We ran PET-OMat-S (machine-learned potential) on a neutral Pt vacancy in Rh5Pt (space group P-62m) (36-atom cell, Rh-rich) and found that its formation enthalpy is 1.71 eV.
We ran DFT-PBEsol on the point defect Ru_Ag× (next to 8 Ag and 4 Ru) in VRuAg₂ (space group P4/nmm) (32-atom supercell, elemental reference states) and found that its formation enthalpy is 1.20 eV.
We ran DFT-PBEsol on the point defect Va_Ba× (12-fold site) in Ba₃Al₂Sn₃ (space group P2₁/m) (32-atom supercell, elemental reference states) and found that its formation enthalpy is 2.41 eV.
We ran WC on the point defect Al_Ni× (site 1 of 2) in Ni₂AgCuAl₆ (space group P3m1) (40-atom supercell, elemental reference states) (remark: doubtful: it includes the strain energy of another functional's geometry) and found that its formation enthalpy is 2.60 eV.
We ran DFT-PBEsol on the point defect Zn_Pt× in BaPtZn (space group P6₃/mmc) (36-atom supercell, elemental reference states) and found that its formation enthalpy is 1.45 eV.
When the point defect Va_O× in BaSbAsO₆ (space group P312) (27-atom supercell, elemental reference states) is calculated with SCAN+rVV10 (remark: doubtful: it includes the strain energy of another functional's geometry), the formation enthalpy is 3.63 eV.
We ran hybrid DFT (HSE06) on the point defect Va_Sn× (site 3 of 4) in AuCu₇Sn₈ (space group P3̄m1) (48-atom supercell, elemental reference states) (remark: doubtful: it includes the strain energy of another functional's geometry) and found that its formation enthalpy is 1.41 eV.
We ran AM05 on the point defect Kᵢ× in KCuSe (space group P6₃/mmc) (24-atom supercell, elemental reference states) (remark: doubtful: it includes the strain energy of another functional's geometry) and found that its formation enthalpy is 2.79 eV.